Simulation summary

crystal  space group  system  functional  remark  result
freestanding (111)-oriented HfO₂ thin film 5 cation layers thick, cut from the ferroelectric orthorhombic Pca2_1 phase  -  polar axis c, with 1 × (O added as a peroxide) on each face per 45 Å² cell  PBEsol on r²SCAN+rVV10 geometries  not checked against measurements  bulk energy of the parent phase with respect to monoclinic P21/c bulk 60.0 meV per cation; difference in vacuum energy level, positively poled face minus negatively poled face -2.30 eV
F on O's site in amorphous Ga-Zn oxide (Ga:Zn = 5:1)  -  at an O site originally bonded to Ga at 1.84 Å, Ga at 1.92 Å, Ga at 1.96 Å, Fermi level at the conduction band minimum, against ½F2 and ½O2  DD-PBE0  a learned potential made the glass; not checked against measurements; one site in one model  defect formation energy E^f[X^q] for q = +1 0.61 eV; defect formation energy E^f[X^q] for q = -1 0.50 eV
Si(110) with adsorbed H covering the rest of the surface  -  band of the Si-Cl stretch of Cl bonded to Si (mixed with the motion of the slab's own bonds; one mode per cell) at the reacting site after the step SiH3Cl(g) → SiH3* + Cl* (at two bonded surface atoms (bare Si and bare Si)), 1.3 nm² cell  GGA-PBEsol  the product may have lower forms  harmonic vibrational frequency 484 cm^-1
clean TiN (100) facet  -  reaction Ru(tmm)(CO)3 → Ru(tmm)(CO)2* + CO* (Ru(tmm)(CO)3 = tricarbonyl(trimethylenemethane)ruthenium) at a full inhibitor layer of benzotriazole (bound by benzotriazole → C6H4N3* + ½ H2; 5.0 per nm²), less one molecule per cell,, 1.78 nm² cell, gas at 10 Pa  transition-state theory on r²SCAN+rVV10  not checked against measurements; a higher saddle may lie on the way; from a constrained structure, not a true saddle; the product can fall back, so it assumes a further step that takes 1 s; with estimated vibrations  base-10 logarithm of the per-site net rate in s⁻¹ at 150 °C, assuming no competing reactions -30.7; base-10 logarithm of the per-site net rate in s⁻¹ at 250 °C, assuming no competing reactions -27.1; base-10 logarithm of the per-site net rate in s⁻¹ at 350 °C, assuming no competing reactions -24.9
neutral Sc atom interacting with a neutral Mo atom in vacuum  -  lowest electronic state found, head-on collision, by centre-of-mass energy  scalar-relativistic LDA  not checked against measurements  distance of closest approach at 1000 eV 0.574 Å; distance of closest approach at 3000 eV 0.3943 Å
w-Al₀.₆₇Sc₀.₃₃N(0001) capacitor (Pt(111) electrodes, shorted, V = 0)  -  8 cation planes thick, ordered alloy with zigzag chains of the rarer cation, fcc Pt strained to fit the film, abrupt single-domain model, with 1/3 N removed for each outermost cation at its top interface, polarized toward the top interface, at the interface that the polarization points toward  r²SCAN+rVV10  not checked against measurements  areal density of contacts between aluminum in the film and platinum in the electrode 21.7 per nm²; smallest interatomic separation between film-side Al and electrode-side Pt 2.41 Å; interatomic distance averaged over Al(film)···Pt(electrode) contacts 2.58 Å; areal density of contacts between scandium in the film and platinum in the electrode 14.5 per nm²; smallest interatomic separation between film-side Sc and electrode-side Pt 2.60 Å; interatomic distance averaged over Sc(film)···Pt(electrode) contacts 2.83 Å
hydrolytic cleavage of the silicon–oxygen bond of the SiO₂ model compound Si(OH)₂F-OSiH₃ by H₃O⁺ in aqueous acid  -  no further explicit waters, etchant at 1 mol/L, associative path  DLPNO-CCSD(T)/CBS//B3LYP-D4 plus ωB97M-V/SMD solvation  this method missed its lab check; the change with temperature is unreliable; with so few waters the separated reactants lie too high, so the etchant seems too reactive  log10 k (Eyring, per bond, k in s⁻¹, 80 °C, 1 M etchant) -1.1; log10 k (Eyring, per bond, k in s⁻¹, 160 °C, 1 M etchant) 0.4
an isolated pair of neutral H and Br atoms  -  lowest electronic state found, classical scattering by the repulsive part of the potential, by centre-of-mass energy  scalar-relativistic LDA  not checked against measurements  momentum-transfer cross section at 100 eV 0.914 Å²; momentum-transfer cross section at 300 eV 0.403 Å²; momentum-transfer cross section at 1000 eV 0.141 Å²; momentum-transfer cross section at 3000 eV 0.0450 Å²
CH₂CHCCH₂/Ir(111) adsorption system  -  -  rev-vdW-DF2  -  shortest C–Ir bond length between adsorbate and surface 2.04 Å; C-H bond length of the adsorbed species 1.10 Å; longest C-C bond length in the adsorbate 1.49 Å
gaseous OsO3F2⁻  -  doublet, anion of: difluorotrioxoosmium  ωB97X-D3(BJ)  -  E_ZPE 0.356 eV; lowest harmonic vibrational frequency 86 cm^-1; highest ν_harm 1008 cm^-1
bare anatase TiO₂(101) surface  -  etch step *Ti + *OH + HF(g) → *Ti-F + H2O(g) (HF turning OH into H2O; once the site has reacted with 1 HF), 1.16 nm² cell  ωB97M-V//r²SCAN+rVV10  not checked against measurements; a better way to the gas may need less; the barrier may be largely the molecule's release from another site  highest overall barrier between any state and a later state, with the desorption step counted 0.82 eV
vacuum-separated ZrO₂ (010) slab containing 6 cation layers and constructed from the monoclinic structure (space group P21/c)  -  at -1.5% biaxial strain, bare  r²SCAN+rVV10  not checked against measurements  σ_xx of the identically strained bulk (x ∥ 5.05 Å in-plane lattice vector, tensile > 0) -3.93 GPa; σ_22 for bulk material strained to match the film (axis 2 in-plane and perpendicular to the 5.05 Å cell edge, tension positive) -3.21 GPa; absolute value of the bulk shear stress τ_xy at the film's strain (x along the 5.05 Å lattice vector, z along the film normal) 1.34 GPa; longitudinal surface stress along the 5.05 Å edge of the surface cell (negative if compressive) -0.53 N/m; surface stress σ_s perpendicular to the 5.05 Å cell vector (negative if compressive) 2.16 N/m; absolute in-plane shear surface stress parallel to the 5.05 Å cell edge 0.47 N/m
gaseous TiF4  -  name: titanium tetrafluoride  ωB97X-D3(BJ)  -  E_ZPE 0.261 eV; lowest harmonic vibrational frequency 189 cm^-1; highest ν_harm 809 cm^-1
halite-structured Al₀.₇₅Sc₀.₂₅N with a cation-site Be occupancy of 6.25% and compensating nitrogen vacancies making up 2.08% of the N sublattice  -  stress-free, one quasi-random Al33Sc12Be3N47 cell  r²SCAN  the same calculation in HSE06 missed its lab check  calculated energy band gap (counting any defect levels) 1.81 eV
gas-phase reaction InMe3 → InMe2 + Me  -  -  a collision-limit estimate on PBE0-D3(BJ)  not checked against measurements  upper bound on log10(k∞/s⁻¹) at 200 °C -10.1; upper bound on log10(k∞/s⁻¹) at 300 °C -5.1; upper bound on log10(k∞/s⁻¹) at 400 °C -1.6
neutral He atom interacting with a neutral Co atom in vacuum  -  lowest electronic state found, spin-unrestricted  scalar-relativistic r²SCAN  -  twice the total spin projection (2S_z) at 1.5 Å 3; twice the total spin projection (2S_z) at 1.6 Å 3; twice the total spin projection (2S_z) at 1.8 Å 3; twice the total spin projection (2S_z) at 2 Å 3; twice the total spin projection (2S_z) at 2.2 Å 3; twice the total spin projection (2S_z) at 2.4 Å 3
[Ru(C₂O₄)(H₂O)₄]⁺(aq) = [Ru(C₂O₄)(OH)(H₂O)₃](aq) + H⁺(aq)  -  ligand, in any protonation state: oxalate  PBE0-D3(BJ)/SMD//B3LYP-D4 with no outer waters and a literature proton hydration energy  the same calculation in ωB97M-V/SMD missed its lab check; the method's mean absolute error on like measurements is 4.1 log units  acid dissociation exponent at 25 °C 0.4
organosilicate glass (SiCOH) with one methyl group to three Si (modelled as Si30C10O55H30)  -  one H2O molecule, at one cell's lowest site, centred 2.31 Å from the nearest atom of the undisturbed glass, closest contact H to O 1.99 Å  r²SCAN on r²SCAN+rVV10 geometries  not checked against measurements; the glass is a bond-switching model  incorporation energy relative to the isolated gas species (negative if bound) -0.32 eV
splitting of chemisorbed SiI₃ into adsorbed SiI₂ and an iodine adatom on Si-terminated Mo₃Si(110)  -  -  optB88-vdW//rev-vdW-DF2  the same calculation in rev-vdW-DF2 missed its lab check  activation energy from the adsorbed reactant 0.17 eV
ligand redistribution MoF₅(g) + SiH₂Cl₂(g) → MoClF₄(g) + SiH₂ClF(g)  -  -  ωB97M-V//ωB97X-D3(BJ)  -  Eckart tunneling correction factor for the highest transition state at 100 °C 1; Eckart tunneling correction factor for the highest transition state at 200 °C 1; Eckart tunneling correction factor for the highest transition state at 300 °C 1; Eckart tunneling correction factor for the highest transition state at 400 °C 1
H-passivated Si(001)-(2×1)  -  reaction SiCl2(g) + H* → SiHCl2* (insertion in a surface bond) at a surface Ge atom next to Si, 2.36 nm² cell  transition-state theory on RPBE//r²SCAN+rVV10  not checked against measurements  log10 of the number of barrier crossings per second per free site from the gas at 1 Torr, 400 °C -4.8; log10 of the number of barrier crossings per second per free site from the gas at 1 Torr, 600 °C -3.3; log10 of the number of barrier crossings per second per free site from the gas at 1 Torr, 800 °C -2.3; log10 of the number of barrier crossings per second per free site from the gas at 1 Torr, 1000 °C -1.6
freestanding (001)-oriented Hf₀.₅Zr₀.₅O₂ thin film 2 cation layers thick, cut from the ferroelectric orthorhombic Pca2_1 phase  -  polar axis c, Hf and Zr in alternate planes, with 2 H2O taken up on each face and 1 × (H⁺ taken off on the positive face and H⁺ added on the negative face) per 26 Å² cell  r²SCAN+rVV10  not checked against measurements  longitudinal surface stress along the 5.04 Å edge of the surface cell (negative if compressive) -0.57 N/m; surface stress σ_s perpendicular to the 5.04 Å cell vector (negative if compressive) -1.01 N/m; absolute in-plane shear surface stress parallel to the 5.04 Å cell edge 0.81 N/m
fluorinated wurtzite ZnO(10-10), with 11.9 F per nm²  -  reaction Zn* + F* + SiCl4(g) → ZnCl* + SiFCl3(g) at a top Zn atom (originally bonded to 4 F and 1 O), 1.34 nm² cell  HSE06-D3(BJ)//r²SCAN+rVV10  not checked against measurements; the surface is metastable, as it has a lower form  reaction energy for uptake of the ligand -1.13 eV
gaseous AsF2  -  name: arsenic difluoride  ωB97M-V without VV10//ωB97X-D3(BJ)  not checked against measurements  average static electronic dipole polarizability 4.48 Å³
gas-phase reaction of Co(CO)₃ with SiH₂Cl₂ giving the oxidative-addition product Co(SiH₂Cl)Cl(CO)₃  -  -  r²SCAN-D4//ωB97X-D3(BJ)  the same calculation in ωB97M-V missed its lab check on transition metals' reaction enthalpies  reaction enthalpy ΔH_r (298 K) -44.4 kJ mol⁻¹
CH3N adsorbed on Mo(111)  -  -  rev-vdW-DF2  -  net atoms-in-molecules (AIM) charge of the adsorbate -0.97 e; ΔΦ_ads at an area of 1.2 nm² per adsorbate -0.26 eV; highest-frequency harmonic mode of the adsorbate 2962 cm^-1
Cu(111) (clean surface)  -  I atom (bonded to 3 Cu of the surface; one of 3 alike) of reacted SiI4 (split into ISi (on Cu) and 3 × I (on Cu)), coverage 1.14 per nm²  r²SCAN+rVV10  other products may be lower  d_min(I_ads–Cu_surf) 2.66 Å; d_max(I–Cu) to the surface 2.67 Å; vertical distance above the highest heavy atom of the adsorbate-free surface 2.3 Å
reaction TaCp(CO)* → Ta(CO)* + (Cp)* on Si-terminated TaSi2(10-12)  -  -  r²SCAN+rVV10//rev-vdW-DF2  the same calculation in rev-vdW-DF2 missed its lab check; the surface itself rearranges; the barrier may be too low, as DFT didn't follow the whole path; a much lower path may exist; DFT didn't follow the whole path  activation energy from the adsorbed reactant 3.74 eV
gaseous SeMe(OEt)  -  -  PBE0-D3(BJ)  -  permanent dipole moment 1.76 D; HOMO level -6.21 eV; calculated E_gap (HOMO-LUMO) 5.56 eV; zero-point vibrational energy (ZPVE) 281.9 kJ mol⁻¹; standard-state entropy at 298 K 365 J/(mol K); wavenumber of the strongest IR-active mode in the harmonic approximation 1081 cm^-1
YAG (yttrium aluminium garnet)  Ia3̄d, cubic  point defect C_Y  r²SCAN  -  number of unpaired electrons in the +1 charge state 0.0; number of unpaired electrons in the 0 charge state 1; number of unpaired electrons in the -1 charge state 0.0; number of unpaired electrons in the -2 charge state 1; number of unpaired electrons in the -3 charge state 0.0; local magnetic moment on the C atom in charge state 0, within its PAW sphere 0.46 μ_B
gas-phase electron-impact dissociative ionization e + CrO₂Br₂ → CrOBr₂⁺ + O + 2e  -  -  ωB97M-V//ωB97X-D3(BJ)  not checked against measurements; unsure, as CCSD(T) disagrees; the double hybrid and the other functionals disagree; spin-contaminated  thermodynamic threshold (T = 0 K) 13.77 eV
P in place of one N atom 0.8 Å below the N-terminated ε-TaN(10-11) surface  -  -  RPBE on rescaled rev-vdW-DF2 geometries  the same calculation in rev-vdW-DF2 missed its lab check on pure metals  substitution energy (P taken from gaseous PH3 minus 3/2 H2, N returned to gaseous NH3 minus 3/2 H2) 0.02 eV; solute segregation energy (zero at the corresponding site 4.8 Å deep, negative where this site is more stable) -2.81 eV